Computed values

With PBEsol, we obtain for the C40 tantalum disilicide(0001) surface [P6222, No. 180] (slab thickness = 8.8 Å) a density of states within about 0.2 eV of the Fermi level of 0.770 states/eV per atom.

Calculations on rutile iridium oxide with PBE yield a density of states within about 0.2 eV of the Fermi level of 0.478 states/eV per atom.

With PBEsol, we obtain for the CoAg(11-20) surface [P-6m2, No. 187] (slab thickness = 5.3 Å) a density of states within about 0.2 eV of the Fermi level of 1.078 states/eV per atom and a largest spin moment on one atom of 1.791 μB.

With PW91, we obtain for the ordered Zr0.5Ti0.5Si(010) surface [P21/m, No. 11] (slab thickness = 7.4 Å) a density of states within about 0.2 eV of the Fermi level of 0.601 states/eV per atom.

Calculations on the NiCuAl(010) surface [Imm2, No. 44] (slab thickness = 5.0 Å) with AM05 yield a density of states within about 0.2 eV of the Fermi level of 0.501 states/eV per atom.

Calculations on the bcc potassium(111) surface (slab thickness = 16.6 Å) with revPBE (remark: doubtful: the k-mesh, or the interpolation on it, may be too coarse) yield a density of states within about 0.2 eV of the Fermi level of 0.747 states/eV per atom.

With optB88-vdW, we obtain for Au2AgSn [P-6m2] a density of states within about 0.2 eV of the Fermi level of 0.493 states/eV per atom.

With WC, we obtain for a (0001)-oriented film of Fe3Ni2 (roughly 8 Å in thickness, a {111} face of the cubic parent, outermost iron substituted with ruthenium) a density of states within about 0.2 eV of the Fermi level of 1.194 states/eV per atom, a spin polarisation near the Fermi level of -37.52 % and a largest spin moment on one atom of 2.717 μB.